When Pb2GdSbO6 (C2/m) is calculated with r2SCAN, the antimony electric field gradient (Vzz) is -5.77 ×10²¹ V/m², the asymmetry parameter η of the Sb EFG tensor is 0.16, the Sb quadrupolar coupling constant CQ (absolute value) is 75.8 MHz and the highest Sb NQR frequency is 22.6 MHz.